Computed values

r²SCAN+D3(BJ) run on trigonal NbWMoS₆ in P3m1, No. 156, -3% [112̄0] uniaxial strain finished: average lateral strain = 0.644 %
r2SCAN run on Mo6Ni7 in R-3m, +3% uniaxial strain along [1-100] finished: average lateral strain = -0.954 %
r2SCAN run on hexagonal Y₃RuSn₃Ge₂ in P6̄2m, No. 189, +0.75% [11̄00] uniaxial strain finished: average lateral strain = -0.557 %
r2SCAN run on trigonal YLuAl₂O₆ in P3̄m1, No. 164, -1% [11̄00] uniaxial strain finished: average lateral strain = 0.319 %
r²SCAN+D3(BJ) run on 1T-niobium diselenide in P3̄m1, No. 164, -1.2% [11̄00] uniaxial strain finished: average lateral strain = 0.256 %
r2SCAN run on γ-titanium aluminide in P4/mmm, No. 123, -0.5% [001] uniaxial strain finished: average lateral strain = 0.144 %
HSE06 run on chalcopyrite copper gallium sulfide, -3% [110] uniaxial strain finished: average lateral strain = 0.776 %
r2SCAN run on rhombohedral Ti₃NiS₆ in R3̄, No. 148, +1.5% [11̄00] uniaxial strain finished: average lateral strain = -0.313 %